First-principles data

- bare GaN(10-10), surface N atom (bonded to 3 Ga, and to Si of the adsorbate; 0.1 Å above the adsorbate-free surface's top heavy atom; one of 2 alike) beside reacted Si2Cl6 (split into Cl4Si2 (on Ga and N) and 2 × Cl (on Ga)), coverage 1.01 per nm²: HSE06 ΔSCF on r2SCAN+rVV10 geometries (remark: its lab check passed, but had no case like this; other products may be lower) binding energy Eb of the nitrogen 1s level with respect to the vacuum level of the surface without adsorbates (calibrated to one measured line) 402.90 eV, XPS chemical shift of N 1s from the substrate component 1.11 eV
- pristine β-Si3N4(0001), N atom (bonded to 2 C and Ta, and to Si of the surface; N-C 1.49 to 1.50 Å, N-Ta 2.38 Å, N-surface Si 1.85 Å) of intact adsorbed Ta(NMe2)5, coverage 0.67 × 10¹⁴ cm⁻²: r2SCAN ΔSCF on r2SCAN+rVV10 geometries (remark: its lab check passed, but had no case like this; the surface is metastable, as it has a lower form; at best metastable, as a reacted form is lower) binding energy Eb of the nitrogen 1s level with respect to the vacuum level of the surface without adsorbates (calibrated to one measured line) 404.89 eV, XPS chemical shift of N 1s from the substrate component 2.26 eV, initial-state contribution to the N 1s core-level shift relative to the substrate peak 2.31 eV, screening component of the substrate-referenced nitrogen 1s binding-energy shift -0.05 eV
- hydroxylated anatase TiO2(001) at a terminal OH coverage of 4.7 nm⁻², N atom (in C8H20N2Ti; bonded to 2 C and Ti; one of 2 alike) of the adsorbed product of the step O-H* + O-Ti(NEt2)3* → (O)2Ti(NEt2)2* + HNEt2 (earlier: Ti(NEt2)4 binds at O-H and loses NEt2 as HNEt2), coverage 0.78 × 10¹⁴ cm⁻²: HSE06 ΔSCF on r2SCAN+rVV10 geometries (remark: its lab check passed, but had no case like this; the real surface's full reconstruction is left out; the product may have lower forms) binding energy Eb of the nitrogen 1s level with respect to the vacuum level of the surface without adsorbates (calibrated to one measured line) 403.05 eV
- hydroxylated monoclinic HfO2(001), with 7.6 bridging OH per nm², N atom (bonded to 3 H, and to Hf of the surface; donating an H bond to O) of intact adsorbed NH3, coverage 0.95 per nm²: PBEsol ΔSCF on r2SCAN+rVV10 geometries (remark: its lab check passed, but had no case like this) binding energy Eb of the nitrogen 1s level with respect to the vacuum level of the surface without adsorbates (calibrated to one measured line) 405.16 eV